{"formula": "CuAu-ordered Ga2AsP", "sg": "P-4m2", "experiment": "GaP0.5As0.5 (alloy, F-43m): band gap = 2.05 eV", "xc": "RPBE", "calculated band gap [eV]": 0.9}
{"formula": "L12 Ni3Fe", "sg": "Pm-3m", "xc": "DFT-r2SCAN", "calculated band gap [eV]": 0.0}
{"formula": "YAlO3", "sg": "R-3c", "case": "(11-20)-oriented surface, 10.5-Å-thick slab", "xc": "HSEsol", "electron affinity [eV]": 2.0}
{"formula": "InGaAlAs3", "sg": "Pm", "case": "Pb substituting for Al (site 1 of 2), 1 in 4", "xc": "DFT-r2SCAN", "substitution energy [eV]": 1.9}
{"formula": "W3MoS2Te6", "sg": "Pm", "case": "point defect Cl_{Te} (site 1 of 6), 16.7% Cl doping", "xc": "rev-vdW-DF2", "density of states within about 0.4 eV of the Fermi level [states/eV per atom]": 0.284}
{"formula": "Zr3C2", "sg": "R3m", "xc": "PET-OMat-S (machine-learned potential)", "elastic constant C44 [GPa]": 44.01, "Poisson's ratio (Hill average)": 0.277}
{"formula": "Fe2Co6PdPtNi6", "sg": "I-42m", "xc": "DFT-PBE", "remark": "doubtful: it includes the strain energy of another functional's geometry", "energy of mixing from FeCo3PtNi3 and FeCo3PdNi3 in the P-4m2 structure [meV/atom]": -2.231}
{"formula": "InGaAl2Se6", "sg": "R3", "case": "neutral point defect V_{Se} (site 1 of 2), supercell of 30 atoms", "xc": "DFT-r2SCAN", "calculated widest gap near the Fermi level [eV]": 0.961, "calculated gap between filled and empty levels [eV]": 0.961}